Calculated properties

Calculations on a (110)-oriented tetragonal ordered Cd0.5Hg0.5Te surface (I-42d, No. 122) (11.5 Å film) with HISS yield a theoretical minimum direct band gap of 1.758 eV.
With PBEsol, we obtain for a (100)-oriented tetragonal VCs2F4 surface (I4/mmm, No. 139) (10.6 Å film) (remark: not the ground state) an electron affinity χ of 0.49 eV.